Computed values

formula & system & theory & remark & result \\
\hline
melt-quenched amorphous InGaZnO$_{4}$ (quench rate 270 K/ps) & Ga atom (neighbours O at 1.87, 1.87 and 1.91 Å; H at 1.51 Å; nearest metal In at 2.96 Å; 1.51 Å from the defect) at an O vacancy with one H 4.0 Å away (charge -1; as H on metal; the missing O was bonded to 2 In and 1 Ga; the metals nearest to the vacant site are Zn at 1.7 Å, In at 2.0 Å, In at 2.5 Å, Zn at 3.0 Å and Ga at 3.5 Å) & LAK ΔSCF on r²SCAN geometries & not checked against measurements; a learned potential made the glass; it may ionize in a larger cell; metals trap two of the electrons, and in HSE06 such forms are almost never as stable as charge +1; without the cell's charged background, about 0.2 eV higher per unit of positive charge & ΔE$_{B}$(Ga 2p) with respect to the pristine-film Ga average -0.20 eV \\
amorphous InGaO_x (In/Ga = 1/1) & Ga atom (neighbours O at 1.86, 1.94, 1.94, 1.97 and 1.99 Å; nearest metal Ga at 2.97 Å), defect-free, melt-quenched sample 6 & HSE06 ΔSCF on r²SCAN geometries & not checked against measurements; a learned potential made the glass & ΔE$_{B}$(Ga 2p) with respect to the pristine-film Ga average 0.13 eV \\
amorphous InGaO_x (In/Ga = 2/1) & Ga atom (neighbours O at 1.89, 1.95, 1.97 and 1.98 Å; H at 1.65 Å; nearest metal Ga at 3.10 Å; 1.65 Å from the defect) at an O vacancy holding one H (charge +1; as H on metal; the missing O was bonded to 1 In and 2 Ga; nearest metals In at 1.6 Å, Ga at 1.9 Å, Ga at 3.2 Å, In at 3.2 Å and Ga at 3.3 Å) & r²SCAN ΔSCF & not checked against measurements; a learned potential made the glass; includes a lasting rearrangement of the glass; without the cell's charged background, about 0.2 eV higher per unit of positive charge & ΔE$_{B}$(Ga 2p) with respect to the pristine-film Ga average -0.31 eV \\
amorphous In-Ga oxide (In:Ga = 1:5) & Ga atom (with a share of the trapped electrons; neighbours O at 1.90, 1.90 and 1.94 Å; nearest metal Ga at 2.66 Å; 1.47 Å from the defect) at an O vacancy (charge 0; the missing O was bonded to 1 In and 2 Ga; nearest metals Ga at 1.5 Å, Ga at 1.7 Å, In at 2.2 Å, Ga at 3.5 Å and Ga at 3.6 Å) & HSE06 ΔSCF on r²SCAN geometries & not checked against measurements; a learned potential made the glass & ΔE$_{B}$(Ga 2p) with respect to the pristine-film Ga average -0.40 eV \\
amorphous Ga2O3 & Ga atom (with a share of the trapped electrons; neighbours O at 1.89, 1.98 and 2.02 Å; nearest metal Ga at 2.52 Å; 1.69 Å from the defect) at an O vacancy (charge 0; the missing O was bonded to 3 Ga; nearest metals Ga at 1.4 Å, Ga at 1.7 Å, Ga at 2.3 Å, Ga at 3.3 Å and Ga at 3.4 Å) & LAK ΔSCF on r²SCAN geometries & not checked against measurements; a learned potential made the glass; includes a lasting rearrangement of the glass & ΔE$_{B}$(Ga 2p) with respect to the pristine-film Ga average -0.67 eV \\
amorphous GaZnO_x (Ga/Zn = 1/1) & metal with a share of the trapped electrons at an O vacancy holding one H (charge -1; with two electrons trapped on metals) & HSE06 ΔSCF on r²SCAN geometries & not checked against measurements; a learned potential made the glass; without the cell's charged background, about 0.2 eV higher per unit of positive charge; some sites include a lasting rearrangement of the glass & site-averaged Ga 2p CLS (29 Ga sites, site BE minus mean Ga BE in the defect-free film) -0.56 eV; lowest Ga 2p chemical shift from the mean gallium binding energy in the defect-free film (29 sites where the atom is gallium) -1.20 eV; Ga 2p core-level binding energy shift relative to the Ga average in the defect-free film (maximum over 29 sites where the atom is Ga) 0.03 eV; mean core-level binding-energy shift ΔE$_{B}$ of Ga 2p (6 sites bonded to 2 O and 1 H, zero at the Ga average of the defect-free film) -0.36 eV; avg. ΔBE(Ga 2p) (21 sites bonded to 3 O, vs. mean Ga BE of the defect-free film) -0.62 eV \\
amorphous GaZnO_x (Ga/Zn = 1/2) & Ga atom (neighbours O at 1.82, 1.88 and 1.88 Å; H at 1.59 Å; nearest metal Zn at 2.82 Å; 1.59 Å from the defect) at interstitial H (charge -1; as H on metal; nearest metals Ga at 1.6 Å, Zn at 1.7 Å, Zn at 2.8 Å, Ga at 3.1 Å and Zn at 3.4 Å) & r²SCAN ΔSCF & not checked against measurements; a learned potential made the glass; usually not the lowest form at this charge; includes a lasting rearrangement of the glass; without the cell's charged background, about 0.2 eV higher per unit of positive charge & ΔE$_{B}$(Ga 2p) with respect to the pristine-film Ga average -0.02 eV \\
a-In–Ga–Zn–O with cation ratio In:Ga:Zn = 3:2:1 & Ga atom (with a share of the trapped electrons; neighbours O at 1.94, 2.00, 2.05 and 2.10 Å; nearest metal In at 2.64 Å; 1.66 Å from the defect) at an O vacancy with one H 2.9 Å away (charge -1; as H on metal; the missing O was bonded to 1 In, 1 Ga and 2 Zn; the metals nearest to the vacant site are Ga at 1.7 Å, In at 1.9 Å, Zn at 2.2 Å, Zn at 2.3 Å and In at 3.6 Å) & r²SCAN ΔSCF & not checked against measurements; a learned potential made the glass; it may ionize in a larger cell; metals trap two of the electrons, and in HSE06 such forms are almost never as stable as charge +1; without the cell's charged background, about 0.2 eV higher per unit of positive charge & ΔE$_{B}$(Ga 2p) with respect to the pristine-film Ga average 0.07 eV \\